Calculated properties

r²SCAN gives Ta-site Al at the (11-21) twin boundary in TaN (WC structure type) (solute concentration at the boundary of 1 atom/0.66 nm²) (remark: not checked against measurements) a segregation energy from a substitutional site in bulk TaN (negative if bound) (most stable site) of -1.43 eV.